compound  space group  functional  lowest optical phonon at the zone centre (negative if imaginary) [cm⁻¹]
tetragonal MgZnCdSnSe₄  I4̄, #82  DFT-LDA  33.72